[ωB97M-V/SMD//B3LYP-D4] the aqueous cleavage of the Mo-N bond of MoO2(OH)-NHMoO2OH (a cluster model of the oxidised surface of a nitride of Mo) by H3PO4, 3 further explicit waters, etchant at 1 mol/L, a path on which the metal first binds the new group (remark: this method missed its lab check; includes the metal's uptake of water; the metal may hold too few waters; forms with a further bridge, which can be much lower, were left out): complexation free energy at 25 °C (reactant complex minus separated reactants) = -8.6 kJ/mol, first transition-state free energy referenced to the reactants at infinite separation (molybdenum–oxygen bond formation, 25 °C) = 1.4 kJ/mol, free energy of intermediate 1 (bond not yet cleaved, new ligand other than water bound to the metal) at 25 °C with respect to the separated reactants = -10.6 kJ/mol, free energy of intermediate 2, with the bond unbroken and a new non-aqua ligand on the metal centre, relative to the isolated reactants at 25 °C = -41.6 kJ/mol, ΔG of the product complex vs. separated reactants (25 °C) = -73.6 kJ/mol
[r²SCAN-D4/SMD//B3LYP-D4] aqueous cleavage of the Si-N bond of Si(OPO(OH)2)(OH)2-NHSiH3 (a cluster model of nitride in phosphoric acid) by HF2⁻ with NH4⁺, 3 further explicit waters, etchant at 1 mol/L, its parts already together, associative path (remark: this method missed its lab check): complexation free energy at 25 °C (reactant complex minus separated reactants) = -17.5 kJ/mol, activation free energy ΔG‡ from the isolated reactants to TS1 at 25 °C (H transfer with formation of the Si-F bond) = 0.6 kJ/mol, Gibbs free energy of the intermediate (adduct) relative to the separated reactants at 25 °C = -50.7 kJ/mol, Gibbs free energy of TS2 (Si–N bond cleavage) relative to the separated reactants at 25 °C = -37.4 kJ/mol, ΔG of the product complex vs. separated reactants (25 °C) = -97.3 kJ/mol
[LC-ωPBE-D3(BJ)/SMD//B3LYP-D4] oxidation of SiH3-H at the Si-H bond by aqueous H2O2 in the presence of HF, 3 further explicit waters, etchant at 1 mol/L, its parts already together, one-step oxidation (remark: this method missed its lab check): complexation free energy at 25 °C (reactant complex minus separated reactants) = 24.6 kJ/mol, ΔG(separated reactants → TS) at 25 °C with Si–O/H–O forming, Si–H/O–O breaking and 4 H transferring = 157.1 kJ/mol, ΔG of the product complex vs. separated reactants (25 °C) = -404.5 kJ/mol
[LC-ωPBE-D3(BJ)/SMD//B3LYP-D4] H3O⁺-assisted cleavage of the Si-H bond of SiH3-H by HF in aqueous solution, 3 further explicit waters, etchant at 1 mol/L, its parts already together, direct path with no adduct (remark: this method missed its lab check): complexation free energy at 25 °C (reactant complex minus separated reactants) = 28.2 kJ/mol, ΔG(separated reactants → TS) at 25 °C for Si–H rupture accompanied by Si–F formation and 3 H transfers = 98.2 kJ/mol, ΔG of the product complex vs. separated reactants (25 °C) = -43.9 kJ/mol
[ωB97M-V/SMD//B3LYP-D4] aqueous-phase Si–N bond scission in the SiCN cluster model Si(CH2SiH3)(OH)2-NHSiH3 by HO2⁻ without O–O cleavage in the anion, 3 further explicit waters, etchant at 1 mol/L, associative path (remark: this method missed its lab check): complexation free energy at 25 °C (reactant complex minus separated reactants) = -7.9 kJ/mol, first transition-state free energy referenced to the reactants at infinite separation (silicon–oxygen bond formation, 25 °C) = 28.8 kJ/mol, ΔG for forming the first intermediate, an adduct, from the separate reactants at 25 °C = 17.0 kJ/mol, ΔG of TS2 vs. separated reactants (H transfer, 25 °C) = 51.7 kJ/mol, Gibbs free energy of the second intermediate (adduct) relative to the separated reactants at 25 °C = 25.5 kJ/mol, ΔG(isolated reactants → TS3) at 25 °C with Si-N bond breaking and H transfer in TS3 = 34.2 kJ/mol
[ωB97M-V/SMD//B3LYP-D4] the aqueous oxidation of the Ge-Ge bond of GeH2(GeH3)-GeH3 (a cluster model of germanium) by H2O2, 4 further explicit waters, etchant at 1 mol/L, one-step oxidation (remark: this method missed its lab check): complexation free energy at 25 °C (reactant complex minus separated reactants) = 25.7 kJ/mol, transition-state Gibbs free energy relative to separated reactants, formation of 2 Ge-O bonds with Ge-Ge and O-O cleavage at 25 °C = 166.3 kJ/mol, ΔG of the product complex vs. separated reactants (25 °C) = -329.5 kJ/mol
[PBE0-D3(BJ)/SMD//B3LYP-D4] Si–O scission (cluster: Si(CH3)(OH)2-OSiH3, model for: low-k SiCOH, etchant: aq. F⁻), 2 further explicit waters, etchant at 1 mol/L, associative path (remark: this method missed its lab check): complexation free energy at 25 °C (reactant complex minus separated reactants) = 1.6 kJ/mol, first transition-state free energy referenced to the reactants at infinite separation (silicon–fluorine bond formation, 25 °C) = 47.2 kJ/mol, Gibbs free energy of the intermediate (adduct) relative to the separated reactants at 25 °C = 32.3 kJ/mol, Gibbs free energy of TS2 (Si–O bond cleavage) relative to the separated reactants at 25 °C = 52.1 kJ/mol, ΔG of the product complex vs. separated reactants (25 °C) = 11.9 kJ/mol
[LC-ωPBE-D3(BJ)/SMD//B3LYP-D4] the aqueous cleavage of the Si-N bond of SiF2-NH in the ring SiF2NH(SiH2NH)3 (a cluster model of silicon nitride) by HF with H3O⁺, 3 further explicit waters, etchant at 1 mol/L, its parts already together, associative path (remark: this method missed its lab check): complexation free energy at 25 °C (reactant complex minus separated reactants) = 16.6 kJ/mol, free energy of activation from the separated reactants to the first transition state at 25 °C (Si–F bond formation with 2 hydrogen transfers) = 33.6 kJ/mol, ΔG for forming the first intermediate, an adduct, from the separate reactants at 25 °C = -1.4 kJ/mol, Gibbs free energy of the second intermediate (adduct) relative to the separated reactants at 25 °C = -21.5 kJ/mol, ΔG of the product complex vs. separated reactants (25 °C) = -77.8 kJ/mol
[PBE0-D3(BJ)/SMD//B3LYP-D4] Si-H bond of Si(SiH3)F2-H, a cluster model of Si, cleaved in water by HF2⁻ with NH4⁺, 3 further explicit waters, etchant at 1 mol/L, its parts already together, associative path (remark: this method missed its lab check): complexation free energy at 25 °C (reactant complex minus separated reactants) = 28.4 kJ/mol, ΔG for forming the first intermediate, an adduct, from the separate reactants at 25 °C = -3.4 kJ/mol, ΔG(separated reactants → TS2) for Si–F bond formation with transfer of H at 25 °C = 36.6 kJ/mol, Gibbs free energy of the second intermediate (adduct) relative to the separated reactants at 25 °C = 34.0 kJ/mol, ΔG of the third saddle point relative to separated reactants, concerted Si-H breaking and H transfer, 25 °C = 34.5 kJ/mol, ΔG of the product complex vs. separated reactants (25 °C) = -102.6 kJ/mol
[ωB97M-V/C-PCM//B3LYP-D4] aqueous cleavage of the Ge-O bond of Ge(GeH3)2(OH)-OGeH3 (a cluster model of germanium's native oxide) by H2O2 (keeping its O-O bond), 3 further explicit waters, etchant at 1 mol/L, associative path (remark: this method missed its lab check): complexation free energy at 25 °C (reactant complex minus separated reactants) = 23.8 kJ/mol, ΔG for forming the first intermediate, an adduct, from the separate reactants at 25 °C = 96.0 kJ/mol, Gibbs free energy of the second intermediate (adduct) relative to the separated reactants at 25 °C = 75.3 kJ/mol, Gibbs free energy of the third transition state (Ge–O cleavage with 2 H transfers) relative to the separated reactants at 25 °C = 83.4 kJ/mol, ΔG of the product complex vs. separated reactants (25 °C) = 23.8 kJ/mol
[LC-ωPBE-D3(BJ)/SMD//B3LYP-D4] oxidation of the Si–Si bond in the silicon cluster model Si(SiH3)(OH)2-SiH3 by HO2⁻ in aqueous solution, 4 further explicit waters, etchant at 1 mol/L, multistep oxidation (remark: this method missed its lab check): complexation free energy at 25 °C (reactant complex minus separated reactants) = -16.9 kJ/mol, first transition-state free energy referenced to the reactants at infinite separation (silicon–oxygen bond formation, 25 °C) = 20.6 kJ/mol, Gibbs free energy of the intermediate (adduct) relative to the separated reactants at 25 °C = 16.6 kJ/mol, TS2 free energy relative to the sum of the isolated reactants (Si-O forms as Si-Si and O-O break with H transfer, T = 25 °C) = 38.4 kJ/mol, ΔG of the product complex vs. separated reactants (25 °C) = -553.6 kJ/mol
[PBE0-D3(BJ)/SMD//B3LYP-D4] aqueous cleavage of the Si-N bond of Si(SiH3)2(NH2)-NHSiH3 (a cluster model of silicon-rich nitride) by water (helped by H3PO4), 3 further explicit waters, etchant at 1 mol/L, associative path (remark: this method missed its lab check): complexation free energy at 25 °C (reactant complex minus separated reactants) = -6.7 kJ/mol, ΔG for forming the first intermediate, an adduct, from the separate reactants at 25 °C = -11.4 kJ/mol, ΔG of TS2 vs. separated reactants (H transfer, 25 °C) = -2.9 kJ/mol, Gibbs free energy of the second intermediate (adduct) relative to the separated reactants at 25 °C = -27.0 kJ/mol, free energy of the Si–O bond-forming transition state TS3 relative to the isolated reactants at 25 °C = 11.7 kJ/mol, ΔG(separated reactants → adduct IM3) at 25 °C = 3.1 kJ/mol